DFT results

Calculations on a neutral Zn vacancy (site 2 of 3) in MgAu6Zn5 (C2/m) (24-atom cell) with r2SCAN yield a mean outward shift of the defect site's first shell of neighbours of -0.114 Å and a largest shift of a host atom of 0.208 Å.